Calculated properties

DFT (r2SCAN) run on Sr4RuFeO8 in Cmmm finished: maximum local spin moment = 4.020 Bohr magnetons
DFT (r2SCAN) run on Fe2CrSi2O8 in P-1 finished: maximum local spin moment = 4.030 Bohr magnetons
PBE+U run on Rb4NiCr2O6 in C2/m finished: maximum local spin moment = 2.870 Bohr magnetons
DFT-PBE run on LiFeF4 in I4_1/amd, under 2.5 GPa pressure (remark: not the ground state) finished: maximum local spin moment = 3.816 Bohr magnetons
DFT-PBE run on Ti3Fe3C in Fd-3m finished: maximum local spin moment = 1.630 Bohr magnetons
hybrid DFT (HSE06) run on MnPS3, 2D sheet, with the lattice vectors of MnPSe3 finished: maximum local spin moment = 4.500 Bohr magnetons
optB88-vdW run on Ca2Cr2O5 in Pbam (remark: not the ground state) finished: maximum local spin moment = 2.720 Bohr magnetons
LAK run on HfVO4 in P-4m2 finished: maximum local spin moment = 1.101 Bohr magnetons
PBE+U run on K3Mn2FeF9 in P6_3/mmc finished: maximum local spin moment = 4.650 Bohr magnetons
DFT (r2SCAN) run on MnTl2O4 in Fd-3m finished: maximum local spin moment = 4.450 Bohr magnetons
WC run on La2CoCuSb4 in P-4m2, (001) biaxial strain, ε = +1.5% (remark: doubtful) finished: maximum local spin moment = 0.833 Bohr magnetons
HSEsol run on CrZrO3 in Pnma (remark: not the ground state) finished: maximum local spin moment = 3.708 Bohr magnetons